formula & symmetry & system & functional & remark & result \\
\hline
HfZrCu2Si4 & P4mm & Ge on the Si site (site 1 of 3), 1 in every 16 substituted & DFT (PBE) & doubtful & average DOS within approximately ±0.4 eV of the Fermi level 0.351 states/eV per atom \\
Zn3InSe3S & P4/mmm & - & r2SCAN meta-GGA & - & average DOS within approximately ±0.4 eV of the Fermi level 0.124 states/eV per atom; highest Γ-point phonon frequency of the simulation cell 264.6 cm⁻¹ \\